Calculated properties

According to r²SCAN+rVV10, the etch step (*Ge)(*Si)SiCl2 + HCl(g) → (*Ge)SiCl3 + *SiH (HCl breaking the Si-Si back bond; once the site has reacted with 1 Cl2; Ge in place of one of the site's Si neighbours) on Si(100)-(2×1):Cl with one Cl per dimer atom (1.18 nm² cell) (remark: includes the strain of a crowded layer) has a zero-point correction to the adsorption energy before reaction of 0.02 eV and a zero-point correction to the reaction energy (from the separated reactants to the product) of 0.08 eV.
At the r²SCAN+rVV10 level, the reaction OH* + MeSO3H → O3SMe* + H2O (surface group's replacement) on hydroxylated α-Al2O3(0001), with 15.3 bridging OH per nm² (1.37 nm² cell) shows a zero-point correction to the adsorption energy before reaction of -0.01 eV and a zero-point correction to the reaction energy (from the separated reactants to the separated products) of -0.12 eV.